TaWN2 in Pmc2_1
functional: r²SCAN
density of states within about 0.4 eV of the Fermi level: 0.382 states/eV per atom

HfZr2CrN4 in R3m
functional: LDA
density of states within about 0.4 eV of the Fermi level: 0.305 states/eV per atom
spin polarisation near the Fermi level: -18.98 %
largest spin moment on one atom: 1.986 μB

Ir2PtNiSi4 in Pm
functional: LAK
density of states within about 0.4 eV of the Fermi level: 0.220 states/eV per atom

HfTi2N3 in I4/mmm, neutral vacant N site (next to 4 Hf and 2 Ti), supercell of 30 atoms
functional: PBEsol
density of states within about 0.4 eV of the Fermi level: 0.389 states/eV per atom

Cu3Ag in P4/mmm, under -2% of biaxial strain in the (001) plane
functional: PBEsol+D3(BJ)
density of states within about 0.4 eV of the Fermi level: 0.286 states/eV per atom

6R-CaSi2 in R-3m, La substituting for Ca, 1 in 8
functional: PBE+D3(BJ)
density of states within about 0.4 eV of the Fermi level: 0.242 states/eV per atom

cubic Laves phase HfZn2
functional: r²SCAN
remark: doubtful
density of states within about 0.4 eV of the Fermi level: 0.852 states/eV per atom

SnGe2 in P-3m1
functional: PBE
remark: doubtful
density of states within about 0.4 eV of the Fermi level: 0.089 states/eV per atom